ωB97M-V/SMD//B3LYP-D4 with no outer waters gives [Mg(H3SiO4)(H2O)5]+ in water (octahedral, singlet, ligand bound by 1 O, protonated at O ×3; ligand, in any protonation state: silicate) an IAO charge on Mg of 1.66 e, a H3SiO4 ligand charge (IAO) of -0.82 e, an average intrinsic atomic orbital (IAO) charge per coordinated water molecule of 0.03 e and a max q_IAO(H) of 0.432 e. ωB97M-V/SMD//B3LYP-D4 with no outer waters gives [Mg(NH3)(OH)(H2O)4]+ in water (octahedral coordination, spin singlet) an IAO charge on Mg of 1.65 e, an intrinsic atomic orbital charge on the ammonia ligand of 0.07 e, an average intrinsic atomic orbital (IAO) charge per coordinated water molecule of 0.05 e, a partial charge on the hydroxide ligand from intrinsic atomic orbital analysis of -0.90 e and a max q_IAO(H) of 0.429 e.